Calculated properties

When CsKCdPb in Ama2 is calculated with DFT-LDA, the theoretical bandgap energy is 0.27 eV. When the Y-Au-Ga-Al compound YAu2GaAl in P4/nmm (-1.6% biaxial strain in the (001) plane) is calculated with r2SCAN meta-GGA, the theoretical bandgap energy is 0.00 eV.